We ran optB88-vdW//rev-vdW-DF2 on the reaction Cu(iPr-amd)* + H* → Cu* + HiPr-amd* on Cu(111) (HiPr-amd: N,N'-diisopropylacetamidine, iPr-amd: N,N'-diisopropylacetamidinate) (remark: this method puts whole depositions too far uphill) and found that its reaction energy for separately adsorbed reactants and products is -0.03 eV.
We ran PBEsol on r2SCAN+rVV10 geometries on a free-standing (111) film of 5 cation layers cut from polar orthorhombic (Pca21) Hf0.5Zr0.5O2 (polar axis c, Hf and Zr in alternate planes, with 4 × (O replaced by 2 F) on each face per 45 Å² cell) (remark: not checked against measurements; includes the effect of the field from its faces' net charge) and found that its excess energy normalised to surface area, averaged over both sides, taking the crystal and free HF and H2O at 0 K as zero is -0.731 J/m^2, its energy with respect to the bulk monoclinic (P21/c) phase and isolated HF and H2O molecules at 0 K is -152.0 meV per cation and its ΔE_rxn per O exchanged for 2 F (clean-slab reference, HF consumed, H2O formed, negative if favored) is -1.474 eV.
We ran HSE06 on r2SCAN geometries on a Zn atom (bonded to 4 O; 3.92 Å from the defect) at an O vacancy (charge 0; the missing O was bonded to 1 In, 1 Ga and 2 Zn; nearest metals Zn at 1.6 Å, In at 1.9 Å, Zn at 2.3 Å, Ga at 2.5 Å and Zn at 3.2 Å) in amorphous In-Ga-Zn oxide (In:Ga:Zn = 1:1:2) (remark: such values missed their lab check; a learned potential made the glass; it may ionize in a larger cell; includes a lasting rearrangement of the glass) and found that its ⁶⁷Zn quadrupole coupling C_Q (eQV_zz/h) is -14.6 MHz.
We ran PBEsol ΔSCF on r2SCAN+rVV10 geometries on a C atom (bonded to 3 H and C) of intact adsorbed EtOH on O(2×2)/Ru(0001) surface with hcp-site O at 1/4 ML coverage (coverage 0.99 per nm²) (remark: not checked against measurements; the hole is probably overscreened in this small cell) and found that its core-level C 1s binding-energy shift (relative to C bonded to 3 H and C in gaseous EtOH, after adding the adsorbate-free surface's work function) is -0.49 eV.